Computed values

Formula & Space group & Functional & Shear modulus [GPa] & Young's modulus [GPa] & Poisson ratio & Density [g/cm³] & Hydrostatic bulk modulus [GPa] & Universal anisotropy index \\
\hline
Ca4BiNTe & No. 63 & r2SCAN+rVV10 & 33.1 & 81.3 & 0.23 & 4.63 & 49.8 & 0.41 \\
Sc4Ru2RhIn & R-3m & r²SCAN & 43.2 & 116 & 0.35 & 7.05 & 128 & 0.35 \\